First-principles data

Calculations on Ba substituting for Rb (next to 2 Br and 4 Cl) in Rb4Cl3Br (space group I4/mmm) (1 in 16) with WC yield a substitution energy E_sub of 0.92 eV. With r2SCAN+rVV10, we obtain for Mn2Co4SnPb (space group P4/mmm) a magnetization M of 1.33 μB/atom. Calculations on a substitutional arsenic impurity at the tin site (As_{Sn}) in Zr3Sn (space group Pm-3m) (1/8 substitution) with r2SCAN meta-GGA yield a substitution energy E_sub of -0.23 eV. Calculations on the (010) facet of NaHClBr (space group Cm) (thickness t = 8.8 Å) with DFT (PBEsol) yield a valence band maximum below the vacuum level of 6.86 eV. Calculations on a substitutional silicon impurity at the bismuth site (Si_{Bi}) in bismuth sodium titanate (NaBiTi2O6) (space group P4mm) (1/4 substitution) with r2SCAN meta-GGA yield a lattice constant a of 5.305 Å, a cell parameter along the c axis of 4.683 Å, a mean distance between the dopant and its 4 nearest neighbours of 1.658 Å and a relative change in volume per atom of 4.293 %. With r2SCAN+rVV10, we obtain for the (001) surface of LaCrS3 (space group Pnma) (6.5 Å film) an EA of 3.70 eV. Calculations on Cd substituting for Pd (site 2 of 3) in SrPd12 (space group Immm) (1 in 24) with optB88-vdW yield a density of states N(E) averaged over approximately EF ± 0.4 eV of 1.237 states/eV per atom. Calculations on the (100) facet of Y2Cu2O5 (space group C2/m) (thickness t = 17.2 Å) with DFT (PBEsol) yield a surface formation energy of 0.71 J m⁻². Calculations on the (11-20) surface of SrBeSbH (space group P3m1) (16.8 Å film) with r2SCAN meta-GGA yield an EA of 2.96 eV. Calculations on the (100) surface of Lu2Au2In (space group P4/mbm) (3.9 Å film) with rMS-RPBEl (remark: doubtful) yield a density of states N(E) averaged over approximately EF ± 0.2 eV of 0.740 states/eV per atom. With DFT-LDA, we obtain for the (110) facet of MgSc2Fe (space group P4/mmm) (thickness t = 8.8 Å) a density of states N(E) averaged over approximately EF ± 0.2 eV of 1.132 states/eV per atom. Calculations on the (110) facet of KAuC2 (space group P4/mmm) (thickness t = 14.9 Å) with rVV10 yield a valence band maximum below the vacuum level of 5.03 eV. With DFT (PBEsol), we obtain for the (100) facet of PrZnSbO (space group P4/nmm) (thickness t = 6.1 Å) a surface formation energy of 0.76 J m⁻². With r2SCAN meta-GGA, we obtain for TiTaNi2Al2Si2 (space group Pmm2) a bulk modulus B of 153 GPa. Calculations on a free-standing 2D crystal of Hf2TaSn2Se10 (space group C2/m) (1 layer thick) with r2SCAN meta-GGA (remark: doubtful: it includes the strain energy of another functional's geometry) yield a formation energy per atom of -0.93 eV atom⁻¹. Calculations on LaN2 (space group I4/mmm) with PBEsol+D3(BJ) yield a density of states N(E) averaged over approximately EF ± 0.4 eV of 0.588 states/eV per atom.